Q: What does r2SCAN, on the structure from r2SCAN+rVV10, of the electrons alone, at long wavelengths give for tetragonal Na2Cu2TiS4 [P42/mcm, tetragonal]?
A: The n (r²SCAN) is 2.338 and the r2SCAN birefringence is 0.311.

Task: estimate the r2SCAN, on the structure from r2SCAN, of the electrons alone result for Cs2ZrF6 [P-3m1].
Answer: n (r²SCAN) 1.501 and r2SCAN birefringence 0.025

Q: What does r2SCAN, on the structure from r2SCAN+rVV10, of the electrons alone give for LaH(CN2) [P21/m]?
A: The n (r²SCAN) is 2.184 and the r2SCAN birefringence is 0.578.

Task: estimate the r2SCAN, on the structure from r2SCAN, of the electrons alone, at long wavelengths result for monoclinic Y2TaReN6 [C2, monoclinic].
Answer: n (r²SCAN) 2.552 and r2SCAN birefringence 0.151

Task: estimate the r2SCAN, on the structure from r2SCAN+rVV10, of the electrons alone result for orthorhombic CsCuS [Cmcm, orthorhombic].
Answer: n (r²SCAN) 2.005 and r2SCAN birefringence 0.325

Q: What does r2SCAN, on the structure from r2SCAN+rVV10, of the electrons alone give for Hg3IBr5 [Cc]?
A: The n (r²SCAN) is 2.078 and the r2SCAN birefringence is 0.269.